Computed values

With HSE06 ΔSCF on r2SCAN+rVV10 geometries, we obtain for Br-terminated Si(100)-(2×1) (one Br per dimer atom) (remark: its lab check passed, but had no case like this) an interior Si 2p3/2 BE (depth ≈ 6 Å, vs. E_vac, one-point calibration to experiment) of 104.81 eV. Calculations on the production of NH₂⁻ plus HfF₃ by dissociative attachment of a free electron to vapor-phase HfF₃(NH₂) with CCSD(T)//ωB97X-D3(BJ) (remark: not checked against measurements) yield an E_th (thermochemical, 0 K) of 3.90 eV. With r²SCAN, we obtain for an O atom (bonded to 1 In and 3 Zn; 3.76 Å from the defect) at interstitial H (charge -1; as a hydroxyl; nearest metals Ga at 2.4 Å, Ga at 2.5 Å, Zn at 2.5 Å, Ga at 2.8 Å and In at 2.8 Å) in non-crystalline InGaZnO₄ formed by cooling at 3 kelvin per picosecond (remark: not checked against measurements; a learned potential made the glass; the structure isn't a minimum in HSE06; metals trap two of the electrons, and in HSE06 such forms are almost never as stable as charge +1; includes a lasting rearrangement of the glass; without the cell's charged background, about 0.2 eV higher per unit of positive charge; with the core hole its sign may differ) an initial-state chemical shift of the O 1s binding energy from its mean in the defect-free film of -0.04 eV and a defect-induced initial-state shift in the O 1s binding energy of the same atom of -0.27 eV. Calculations on a defect pair of a Sn substitutional on Ga and a Ga-site vacancy in zinc-blende AsGa (in the lowest form on its migration path) with r²SCAN (remark: a rival form or path lies close; this method missed its lab check) yield a relaxation volume ΔV_rel of the -2 charge state, Fermi energy at the valence band edge of -4.8 Å³ and an Ω_rel for q = -2 with E_F at the conduction-band minimum of -40.3 Å³. With rev-vdW-DF2, we obtain for the surface reaction NH_ad → H_ad + N_ad on the mixed Ru–Si termination of RuSi(110) (structure type CsCl) (remark: this method missed its lab check) an intrinsic activation energy of the surface step, from the adsorbed reactant of 1.39 eV. Calculations on fluorine interstitial (F_i) in a-In-Ga-Zn-O with In:Ga:Zn = 1:2:1 (at a site where it rests at charge -1 as a fluoride ion, with F bonded to Ga at 1.81 Å, Fermi level at the conduction band minimum, against ½F2) with DD-PBE0 (remark: a learned potential made the glass; not checked against measurements; one site in one model) yield a defect formation energy E^f[X^q] for q = -1 of -3.83 eV. With r2SCAN with HSE06 band edges, we obtain for a Si substitutional on Ta in B-O₅Ta₂ (remark: the host's gap is unsure; the carriers probably lie mostly on the host's atoms; this method missed its lab check) a (−/3+) defect level above the top of the valence band of 1.42 eV and a (−/3+) defect level below the bottom of the conduction band of 3.32 eV. With transition-state theory on HSE06-D3(BJ)//r2SCAN+rVV10, we obtain for the reaction N-H* + MoO2Cl2 → N-MoO2Cl* + HCl at a full inhibitor layer of butanoic acid (bound by nPrCOOH + NH2* → C4H7O2* + NH3; 4.3 per nm²) on amorphous Si3N4 with 4.3 NH2 and 4.3 NH per nm² (1.16 nm² cell, gas at 10 Pa) (remark: not checked against measurements; its edge-sharing tetrahedra may be unusually reactive; one patch of a glass that a learned potential made; the slab has a lower form; with estimated vibrations) a k_B T² d ln k/dT for the reaction from the adsorbed state at 400 °C of 1.56 eV, a log10 k_fwd (k_fwd in s⁻¹, adsorbed reactant) at 400 °C of 1.5, a log10 k_r (reverse reaction, k_r in s⁻¹) at 400 °C of 7.3, an Arrhenius-form activation energy for release of the gaseous product from the surface at 400 °C of 0.43 eV, a log10 of the first-order rate constant for desorption of the gaseous product in s⁻¹ at 400 °C of 12.0 and a log10 of the reactive sticking probability at 400 °C of -7.5. With HSE06 on r2SCAN geometries, we obtain for an O atom (bonded to 3 Zn; to 4 Zn without the defect; 1.86 Å from the defect) at interstitial H (charge +1; as a hydroxyl; nearest metals Zn at 2.5 Å, Zn at 2.5 Å, Zn at 2.6 Å, Zn at 2.6 Å and Zn at 2.6 Å) in amorphous In-Zn mixed oxide with a molar In-to-Zn ratio of 1:3 (remark: such values missed their lab check; a learned potential made the glass; includes a lasting rearrangement of the glass; the sign means little, as η is near 1) a ¹⁷O quadrupolar coupling constant C_Q of 3.18 MHz. Calculations on the OsI⁻ + I dissociation channel of electron attachment to an isolated OsI₂ molecule with ωB97M-V//ωB97X-D3(BJ) (remark: not checked against measurements; includes a large, rough spin-orbit shift) yield an E_th (thermochemical, 0 K) of 1.12 eV. With HSE06-D3//r2SCAN+rVV10, we obtain for H₂S on GaN(0001) where each top Ga atom carries either NH₂ (three in four) or NH₃ (one in four) (coverage 0.95 per nm², intact) (remark: not checked against measurements; the slab has an unscreened polarization field) an electronic adsorption energy ΔE_ads, exothermic negative of -0.28 eV. Calculations on an In atom (with a share of the trapped electrons; neighbours O at 2.10, 2.13 and 2.23 Å; nearest metal Zn at 2.61 Å; 4.19 Å from the defect) at an O vacancy holding one H (charge -1; as H on metal; the missing O was bonded to 3 In and 1 Zn; nearest metals In at 2.2 Å, In at 2.2 Å, Zn at 2.3 Å, In at 2.3 Å and Ga at 3.2 Å) in amorphous In-Ga-Zn oxide (In:Ga:Zn = 4:2:3) with r²SCAN (remark: a learned potential made the glass; it may ionize in a larger cell; metals trap two of the electrons, and in HSE06 such forms are almost never as stable as charge +1) yield an excess s-electron population in the atomic sphere over that of the same atom in the absence of the defect of 0.15.